Simulation summary

Compound; Theory; Remark; Length of the breaking Ru-C bond in the transition state [Å]; Rigid-slab imaginary frequency at the first-order saddle point, given as a positive number [cm-1]; net Bader charge of the adsorbate at the transition state [e]; Zero-point energy contribution to the forward activation barrier [eV]
the reaction Ru(cyclo[C(CHCH3)CHCHCHCHCH])* → Ru* + cyclo[C(CHCH3)CHCHCHCHCH]* on Ru(10-11); rev-vdW-DF2; close to its periodic image, so may depend on the cell's size; 3.32; 48; -0.67; -0.01